## gas-phase reaction ZnCl(NHiPr) → ZnCl + NHiPr
ωB97M-V//PBE0-D3(BJ) results
remark: not checked against measurements
bond dissociation enthalpy (BDE) at 298 K: 316.0 kJ/mol
ΔG_r at 298 K and 1 bar: 266 kJ/mol
ΔG_r at 500 K and 1 bar: 230 kJ/mol
ΔG_r at 700 K and 1 bar: 195 kJ/mol

## electron-impact cracking of AsOF2 gas to AsF2⁺ + O + 2e⁻
B2GP-PLYP-D3(BJ)//ωB97X-D3(BJ) results
remark: not checked against measurements
thermodynamic threshold (T = 0 K): 12.23 eV

## a parallel bilayer of H-MoTe2 in AbA BcB stacking, under a vertical pressure of 0.5 GPa, sites lettered from the bottom, anions in capitals
DFT-LDA results
remark: not checked against measurements
van der Waals gap (distance between facing atomic planes): 3.257 Å
ΔV (top vacuum − bottom vacuum): -77.9 mV
in-plane rigid-layer mode frequency: 19.9 cm⁻¹
out-of-plane rigid-layer mode frequency: 28.4 cm⁻¹
K-point splitting of the top two valence bands: 95 meV
V_top − V_bottom (mean electrostatic potential at each layer's atoms): -72.3 mV

## surface reaction CHCHCCH* + O* ⟶ CHCHCC* + OH* on the Ru(10-15) slab
harmonic transition-state theory on rev-vdW-DF2 results
remark: this method missed its lab check on barriers
log10 of the forward rate constant in s⁻¹ at 200 °C, per site at unit coverages: 0.0
log10 of the forward rate constant in s⁻¹ at 300 °C, per site at unit coverages: 2.4
log10 of the forward rate constant in s⁻¹ at 400 °C, per site at unit coverages: 4.1
log10 of the backward rate constant in site⁻¹ s⁻¹ at 300 °C and unit coverages: 3.4

## single Br_Si defect 0.4 Å beneath the Si-terminated TaSi2(10-12) surface, Br does not stay on-site when relaxed
rev-vdW-DF2 results
remark: this method missed its lab check on pure metals
Br-for-Si substitutional energy with μ(Br) = E(HBr, gas) − ½E(H2, gas) and μ(Si) = E(solid Si) per atom: -1.24 eV
energy of segregation from the corresponding site 4.2 Å deep to this site (negative if favorable): -4.46 eV

## amorphous In-Ga mixed oxide with a molar In-to-Ga ratio of 1:2, Ga atom (bonded to 5 O at 1.89 to 2.03 Å), non-defective cell, melt-quench realization 1
DFT (r2SCAN) results
remark: such values missed their lab check; a learned potential made the glass
⁷¹Ga quadrupolar coupling constant C_Q: 9.8 MHz
quadrupolar asymmetry parameter η_Q: 0.83

## orthorhombic Al1 Zr1 in Cmcm, no. 63, zirconium vacancy (V_Zr)
DFT (r2SCAN) results
remark: this method missed its lab check on diffusion in compounds; its lowest form is Al vacancy plus Al on Zr's site; uses lower magnetic states in which it wasn't relaxed
E_m along c: 1.70 eV
E_a of diffusion along [001], formation energy included, stoichiometric material at 300 °C: 4.65 eV
E_m (∥ c) from the lowest metastable minimum on the path: 1.59 eV

## β-Si3N4(0001) surface with 6.0 NH2/nm² and 6.0 NH/nm², reaction N-H* + ZnEt2 → N-ZnEt* + C2H6 (first ligand exchange), 1.50 nm² supercell
transition-state theory on HSE06-D3(BJ)//r2SCAN+rVV10 results
remark: r2SCAN+rVV10 missed its lab check on barriers
log10 k_ads→TS (k in s⁻¹) at 300 °C: 2.2
log10 k_ads→TS (k in s⁻¹) at 400 °C: 3.8

## CH3CH2CH2* ⟶ CH3CHCH2* + H* at the Si-terminated (011) facet of PtSi (lattice constants b < a < c)
RPBE//rev-vdW-DF2 results
intrinsic activation energy of the surface step, from the adsorbed reactant: 1.40 eV

## a-TiO2 with a surface OH coverage of 4.1 per nm², acetic acid adsorbed, at a gas pressure of 10 Pa, in a 1.46 nm² simulation cell
transition-state theory on optB88-vdW//r2SCAN+rVV10 results
remark: not checked against measurements; one patch of a glass that a learned potential made
common logarithm of the fraction of sites occupied by the intact molecule at equilibrium at 250 °C, disregarding reactions: -2.2

## gaseous Ti(OiPr)3⁺, singlet, cation of: triisopropoxotitanium
ωB97X-D3(BJ) results
Ti–O interatomic distance (central atom to ligand): 1.728 Å
O–Ti–O angle: 115 degrees

## dissociation of an isolated MoO2I molecule into MoO2 and I⁻ upon capture of a free electron
B2GP-PLYP-D3(BJ)//ωB97X-D3(BJ) results
remark: not checked against measurements
thermodynamic threshold (T = 0 K): 0.48 eV

## monoclinic HfO2, lanthanum dopant on a hafnium site (La_Hf), charge 0, spin 1/2, about C1 symmetry, nucleus: Hf with 7 O at 2.02 to 2.29 Å, 3.89 Å from the atom with the most spin
DD-PBE0 on HSE06 geometries results
N↑ − N↓ in the atom's Voronoi cell: 0.005 electrons

## In2O3 (amorphous), O atom (bonded to 3 In; 3.10 Å from the defect) (the lower in shift of 2 such) at an O vacancy holding one H (charge +1; as H on metal; the missing O was bonded to 3 In; nearest metals In at 2.1 Å, In at 2.3 Å, In at 3.1 Å, In at 3.7 Å and In at 3.9 Å)
DFT (r2SCAN) results
remark: not checked against measurements; a learned potential made the glass; includes a lasting rearrangement of the glass; without the cell's charged background, about 0.2 eV higher per unit of positive charge; with the core hole its sign may differ
O 1s binding energy shift in the initial-state approximation, relative to the O mean in the pristine film: -0.61 eV
ΔE_B(O 1s, initial state) with respect to the same site in the defect-free cell: -0.06 eV

## gaseous MoCl4(NCMe)2, name: bis(acetonitrile)tetrachloromolybdenum
ωB97M-V//ωB97X-D3(BJ) results
remark: not checked against measurements
adiabatic ionization potential: 7.52 eV
vertical first electron affinity: 2.32 eV
adiabatic electron affinity: 2.69 eV
anion vertical electron detachment energy (VEDE): 2.89 eV

## Al-substituted polar orthorhombic HfO2 with Al on 6.25% of cation sites and 1.56% of the O sites vacant to compensate it, film orientation (111), biaxial strain +1%, one Hf30Al2O63 SQS, switching path: uniform, via tetragonal
HSE06 on r2SCAN+rVV10 geometries results
remark: not checked against measurements; the tetragonal structure is distorted
transition-state energy for polarization switching, relative to the initial polar state: 55.0 meV per formula unit

## hydrogen interstitial (H_i) in amorphous In-Ga oxide with In:Ga = 2:1, number of atoms: 180, sample index: 3
r2SCAN + transition-state theory results
remark: a learned potential made the glass; not checked against measurements
isotope ratio of diffusion coefficients D_H/D_D at T = 100 °C: 2.0
isotope ratio of diffusion coefficients D_H/D_D at T = 200 °C: 1.7
isotope ratio of diffusion coefficients D_H/D_D at T = 300 °C: 1.6
isotope ratio of diffusion coefficients D_H/D_D at T = 400 °C: 1.6

## the aqueous cleavage of the Si-Cl bond of Si(OSiH3)(OH)2-Cl (a cluster model of SiO2 with leftover Cl) by F⁻, 3 further explicit waters, etchant at 1 mol/L, associative path
ωB97M-V/C-PCM//B3LYP-D4 results
remark: this method missed its lab check
overall free-energy barrier ΔG‡ (25 °C, largest climb from the reactants or any earlier minimum): 17.0 kJ/mol
log10 of the Eyring rate constant per bond (s⁻¹) at 25 °C and 1 M etchant: 9.8

## gas-phase reaction SeH(tBu) → SeH + tBu
a collision-limit estimate on r2SCAN-D4//PBE0-D3(BJ) results
remark: not checked against measurements
maximum possible log10 k∞ at 200 °C, k∞ in s⁻¹: -6.5
maximum possible log10 k∞ at 300 °C, k∞ in s⁻¹: -2.2
maximum possible log10 k∞ at 400 °C, k∞ in s⁻¹: 0.8

## clean Pt(111), HfCl4 adsorbed on a full inhibitor layer of (dimethylamino)trimethylsilane (bound by SiMe3(NMe2) → SiC5H14N* + ½ H2; 1.8 per nm²), less one molecule per cell,, at a gas pressure of 10 Pa, in a 1.67 nm² simulation cell
transition-state theory on r2SCAN+rVV10 results
remark: not checked against measurements; with estimated vibrations
common logarithm of the fraction of sites occupied by the intact molecule at equilibrium at 250 °C, disregarding reactions: 0.0

## C2H5-covered Al-terminated Al3Ta(110), supercell area of 1.4 nm²
r2SCAN+rVV10//rev-vdW-DF2 results
remark: not checked against measurements
average formation energy per adsorbed species at 6.5 per square nanometre, relative to CH4 and H2 in the gas phase: 1.43 eV
average formation energy per adsorbed species at 7.2 per square nanometre, relative to CH4 and H2 in the gas phase: 1.61 eV

## the reaction RhF* → Rh* + F* on Rh(111) precovered with 4.0 I per nm², 1.01 nm² cell
harmonic transition-state theory on rev-vdW-DF2 results
remark: this method missed its lab check on clean surfaces' barriers; the saddle has no imaginary mode on a rigid slab
log10(k_f/s⁻¹) at 200 °C: 7.0
log10(k_f/s⁻¹) at 300 °C: 7.9
log10(k_f/s⁻¹) at 400 °C: 8.5
log10 of the backward rate constant in site⁻¹ s⁻¹ at 300 °C and unit coverages: 10.1

## gas-phase ion-pair formation e⁻ + Me2S2 → SMe⁺ + SMe⁻ + e⁻, parent molecule: dimethyl disulfide
CCSD(T)//ωB97X-D3(BJ) results
remark: not checked against measurements
thermodynamic threshold (T = 0 K): 10.11 eV

## 4H-SiC, fluorine–carbon defect pair (F_i–C_i), 4H polytype, charge -2, spin 1/2, about Cs symmetry, nucleus: Si with 5 C at 1.90 to 1.93 Å, 1.93 Å from the atom with the most spin
hybrid DFT (HSE06) results
remark: the isotropic part lacks core polarization
Fermi-contact hyperfine coupling a for silicon-29: 53.5 MHz
silicon-29 dipolar hyperfine coupling constant (A∥ − A_iso)/2: -3.41 MHz